Calculated properties

PBEsol run on monoclinic Li4SeO5(001) slab in C2/c, 3.9 Å thick film finished: electron affinity = 2.62 eV
vdW-DF-cx+U run on cubic strontium iron niobate in Fm-3m, Zn replacing Fe, site fraction 1/4 (remark: not the ground state; doubtful: the moment doesn't fit the electron count, so bands are partly filled on this k-mesh) finished: net spin moment of the cell = 14.11 μB, largest spin moment on one atom = 4.174 μB
r2SCAN run on CrAl3, (0001) thin film, about 9 Å thick, with indium in place of the outermost aluminum finished: density of states within about 0.2 eV of the Fermi level = 0.473 states/eV per atom, spin polarisation near the Fermi level = -7.19 %, largest spin moment on one atom = 3.326 μB
MS-PBEl run on monoclinic Ca5Ag in C2/m, neutral vacancy on the Ca sublattice (12-fold site), 36-atom simulation cell, Ca-rich chemical potentials (remark: doubtful: it includes the strain energy of another functional's geometry) finished: formation energy = 0.93 eV
TASK run on tetragonal NaAgC2 in P4/mmm finished: mean electron effective mass = 0.39 m_e
PET-MAD-S 1.6 (machine-learned potential) run on tetragonal RbAuS2 in P4/mbm finished: formation energy = -0.73 eV/atom
MS0 run on PdIn in Pm-3m, Rh substituting for In, 25% Rh finished: density of states within about 0.4 eV of the Fermi level = 0.627 states/eV per atom
PBEsol+DMFT run on orthorhombic SrCaMnSe3 in Cmcm, P replacing Se (6-fold site), site fraction 1/18 (remark: not the ground state) finished: largest lasting moment of a d shell in the paramagnet = 4.734 μB, largest instantaneous moment of a d shell = 4.762 μB
HSE06 run on pyrochlore-type indium pyrosilicate, Co replacing Si, site fraction 1/8 (remark: doubtful) finished: calculated widest gap near the Fermi level = 2.506 eV
OFR2 run on tetragonal Au14ZnIn in P4/mmm, Ag replacing Au (site 2 of 5), site fraction 1/28 (remark: doubtful: it includes the strain energy of another functional's geometry) finished: substitution energy = -0.21 eV
PBEsol run on orthorhombic Cd2HgS2Se in Cmc2_1 finished: mean electron effective mass = 0.05 m_e
PBEsol run on In6GaTe6Se in Cm, neutral Te vacancy (site 4 of 6), 42-atom cell finished: density of states within about 0.4 eV of the Fermi level = 0.372 states/eV per atom
HSEsol run on Au in Fm-3m, Zr substituting for Au, 1 in 27 finished: density of states within about 0.4 eV of the Fermi level = 0.309 states/eV per atom
r2SCAN run on monoclinic InVO4 in C2/m, S substituting for O (site 1 of 5), 1 in 32 finished: calculated widest gap near the Fermi level = 3.185 eV, calculated gap between filled and empty levels = 3.185 eV
CAM-B3LYP+SOC run on rhombohedral SnGe2Si3N8 in R3m, neutral Ge-on-Si antisite defect, calculated in a cell of 28 atoms finished: calculated widest gap near the Fermi level = 6.884 eV, calculated gap between filled and empty levels = 6.884 eV
AM05 run on tetragonal LaNiCuSi2(100) slab in I-4m2, 4.1 Å thick film (remark: doubtful: it includes the strain energy of another functional's geometry) finished: surface energy = 1.72 J/m2
HSE06 run on Zr6CN2 in P-31m (remark: doubtful: it includes the strain energy of another functional's geometry) finished: formation energy = -1.11 eV/atom
HSE06 run on trigonal Cs2BiF6(10-10) slab in P-3m1, 16.8 Å thick film finished: calculated band gap = 0.00 eV
r2SCAN run on orthorhombic Cu2HgGeS2Se2 in Fmm2 (remark: doubtful: the gap is so narrow that the bands may be inverted) finished: mean electron effective mass = 0.07 m_e
PET-OMAD-S (machine-learned potential) run on B2 LaTl(110) slab, 5.5 Å thick film finished: surface energy = 0.62 J/m2
PBEsol run on Ni2AgCuIn2 in P3m1 finished: bulk modulus = 133 GPa
SOGGA11 run on tetragonal Sr4Cu4Sc3AlN4 in I4mm finished: density of states within about 0.4 eV of the Fermi level = 0.298 states/eV per atom
HSE06 run on rhombohedral Hf2TaNbC4 in R-3m, neutral vacancy on the Hf sublattice, 32-atom host supercell, chemical potentials taken from the elemental phases (remark: doubtful: it includes the strain energy of another functional's geometry) finished: formation energy = 6.96 eV
PBEsol run on half-Heusler ScNiBi(110) slab, 4.4 Å thick film finished: calculated band gap = 0.36 eV